| Compound | Case | Method | Remark | Theoretical mean energy of the 2nd-lowest spin-minority impurity band within the band gap above the VB edge [eV] | Theoretical second-lowest minority-spin in-gap impurity band bottom relative to the VBM [eV] | Theoretical top of the second-lowest in-gap impurity band (minority spin) vs. VBM [eV] | Filling of the second-lowest minority-spin dopant-induced band in the gap [%] | Fraction on Tl of the second-lowest minority-spin impurity band in the band gap [%] | Proportion of the second-lowest in-gap impurity band localised on the neighbours of Tl (minority spin) [%] |
|---|---|---|---|---|---|---|---|---|---|
| 4H-SiC (P63mc) at a substitutional Tl doping level of 7.6×10²⁰/cm³ (1.56% of C lattice sites) | charge-neutral periodic doping, hexagonal site bonded to 4 silicon atoms, cell fixed to the undoped r2SCAN lattice, dopant site symmetry 3m, no spin-orbit interaction | DFT-r2SCAN | not checked against measurements; another form is close in energy, and other methods may prefer it | 1.78 | 1.50 | 2.01 | 50 | 31 | 25 |